Calculated properties

According to PBEsol, AgCo (P4/mmm) (remark: doubtful: the cell and its end members may not have kept one structure) has an energy of mixing from Ag and Co in the Fm-3m structure of 466.9 meV/atom.